Simulation summary

C_O near the a-SiO2/a-InGaZnO4 interface (model 2), z = 6.6 Å into amorphous InGaZnO4, with z = 0 at interface 1 by HISS (remark: one site in one model; the glass itself may hold the carrier; includes a wider rearrangement of the stack; an unsure charge correction; the same calculation in HSE06 missed its lab check) -> transition level above valence band of amorphous InGaZnO4 (+4/-2) 3.20 eV